{"compound": "ZrSrGeO₅", "space_group": "C2/c", "method": "r2SCAN", "electron effective mass [m_e]": 0.57}
{"compound": "Al₂Zn₉Sr₃", "space_group": "Immm", "method": "r2SCAN", "second-order elastic constant C44 [GPa]": 34.2, "second-order elastic constant C55 [GPa]": 35.7, "second-order elastic constant C66 [GPa]": 38.5}
{"compound": "ZnPt₉Cr₂", "space_group": "P4/mmm", "method": "r2SCAN", "shear elastic modulus [GPa]": 90.9, "Young modulus [GPa]": 242, "lateral contraction ratio ν": 0.33, "volumetric mass density [g/cm^3]": 18, "B [GPa]": 237, "universal elastic anisotropy (AU)": 0.30}
{"compound": "Pt₃DyB", "space_group": "P4mm", "method": "r2SCAN", "interband ε2 at 3 eV": 16, "interband ε2 at 5 eV": 7.2}